Calculated properties

Formula, Space group, System, Method, Remark, Result
GaAl2P2Sb(010) slab, Cm, 8.0 Å film, HSE06, -, surface energy 0.72 J/m²
Rb2Si2Se5, C2/c, -, HSE06, -, calculated widest gap near the Fermi level 3.515 eV; calculated gap between filled and empty levels 3.515 eV
KAs, P212121, "neutral V(K) center (9-fold site), 32-atom cell, K-rich", PET-OMat-S (machine-learned potential), -, formation energy 0.99 eV
HfZn2Ga2, Cmcm, -, PET-OMat-S (machine-learned potential), -, volume 16.6 Å³ per atom
Ta2WMo2, Fmm2, -, r2SCAN, -, formation energy -0.09 eV per atom
Pd3TeS2, R32, -, MS-PBEl, -, density of states within about 0.4 eV of the Fermi level 0.553 states/eV per atom
Zr2Ge(100) slab, I4/mmm, 3.9 Å film, optPBE-vdW, -, calculated band gap 0.00 eV
Mg3MnN3, Cmcm, "P(N) center (6-fold site), 1 in 12", LDA, doubtful: it includes the strain energy of another functional's geometry, substitution energy 3.48 eV
Pd3PtGe2, C2/c, -, r2SCAN, -, density of states within about 0.4 eV of the Fermi level 0.190 states/eV per atom
MgPbSe2(11-20) slab, R3m, 6.0 Å film, PBEsol, -, ionization energy 5.05 eV
MgMo2Si2, P4/mbm, -, LDA, doubtful: it includes the strain energy of another functional's geometry, formation energy -0.37 eV per atom
BaSr2Pd, Cmcm, "(001) surface, 10.4 Å film", HSE06, -, density of states within about 0.2 eV of the Fermi level 0.724 states/eV per atom
Al5GaP5As, P1, -, PBEsol, -, volume 20.8 Å³ per atom
DySBr, Pmmn, -, rVV10, -, largest spin moment on one atom 4.841 μB
AuCd-type NbPt(100) slab, -, 4.6 Å film, PBEsol+DMFT, -, largest lasting moment of a d shell in the paramagnet 0.276 μB; largest instantaneous moment of a d shell 1.771 μB; mass enhancement of the quasiparticles 1.161
Mn2FePtNi8, Cm, -, r2SCAN, -, calculated band gap 0.00 eV